First-principles data

the reaction WOCl* → WO* + Cl* on Si-terminated tetragonal WSi2(112) by r2SCAN+rVV10//rev-vdW-DF2 (remark: the same calculation in rev-vdW-DF2 missed its lab check) -> barrier height from the adsorbed reactant to the transition state 0.59 eV